Computed values

L12 NbIr3(100), terminated by half a plane of Ir over NbIr by r2SCAN => directionally averaged tensile surface stress 2.3 N/m
LaTi0.875Sc0.125O3 [Pnma], random alloy by r2SCAN+U => mixing enthalpy ΔH_mix 1.5 meV atom⁻¹, enthalpic interaction parameter 0.067 eV per shared site, calculated density 6.13 g/cm^3, relative volume deviation from Vegard's law 0.0 %
Ca4PdN2 [Cmcm], vacant Ca site (Vac_Ca), at (0, 0.26, 0.6), Wyckoff 8f, defect E_form minimized over allowed chemical potentials by r2SCAN with HSE06 band edges (remark: further charges may be stable) => formation energy (E_F = E_g/2) 2.02 eV
EuCuTeF(102) [P4/nmm], terminated by CuF over Te by r2SCAN => depth of empty surface states below the conduction band minimum 0.18 eV, directionally averaged tensile surface stress 0.6 N/m